DFT results

Calculations on MgZnO2 in space group Pmc2₁ with 3.12% Si substitution on the Mg sublattice, 6.6×10²⁰ cm⁻³ (chemically ordered alloy, periodic neutral impurities, r2SCAN lattice of the undoped host) with r2SCAN (remark: not checked against measurements) yield a SOC-induced change in EF − E_CBM (undoped host, rigid-band approximation, same electron concentration) of 0.000 eV.